DFT results

We ran PBE on Zr3Si5C8 in P3m1 (-1% uniaxial strain along [0001]) and found that its min. optical phonon freq. at Γ (imag. as negative) is -25.56 1/cm.

When Ba2 Nb1 O6 Y1 in Fm-3m (-3% uniaxial strain along [111]) is calculated with MACE-MPA-0 (machine-learned potential), the min. optical phonon freq. at Γ (imag. as negative) is -103.4 1/cm.

When galena (PbS) (-1% biaxial strain in the (001) plane) is calculated with PBE, the min. optical phonon freq. at Γ (imag. as negative) is 44.57 1/cm.

We ran PET-OMAD-S+D3(BJ) (machine-learned potential) on In1 Sb1 Se3 in R3m (on the lattice of BiSbSe3) and found that its min. optical phonon freq. at Γ (imag. as negative) is 45.65 1/cm.

We ran MACE-MPA-0+D3(BJ) (machine-learned potential) on O5 Sb1 Ta1 in Amm2 and found that its min. optical phonon freq. at Γ (imag. as negative) is 40.50 1/cm.

When Li7Pb2 in Cmmm is calculated with PBE, the min. optical phonon freq. at Γ (imag. as negative) is 37.76 1/cm.

We ran PET-OMat-S (machine-learned potential) on Co1 Ni2 Pd2 in R3m and found that its min. optical phonon freq. at Γ (imag. as negative) is 63.17 1/cm.

We ran LDA on As2 La1 Pd2 in I4/mmm (-2% biaxial strain in the (001) plane) and found that its min. optical phonon freq. at Γ (imag. as negative) is 61.83 1/cm.

We ran PBE on Al2 As1 P1 in R3m (+2.4% biaxial strain in the (0001) plane) and found that its min. optical phonon freq. at Γ (imag. as negative) is 91.88 1/cm and its orientationally averaged electronic relative permittivity εr,∞ is 8.988.

We ran PBE on Sn3N4 in I-43d and found that its min. optical phonon freq. at Γ (imag. as negative) is 68.37 1/cm.

We ran LDA on In1 Li1 O1 in P4/mmm (+1.6% biaxial strain in the (110) plane) and found that its min. optical phonon freq. at Γ (imag. as negative) is 88.22 1/cm.

When Pb4 S1 Se3 in Pmm2 is calculated with vdW-DF-C09 (remark: doubtful), the min. optical phonon freq. at Γ (imag. as negative) is 26.21 1/cm.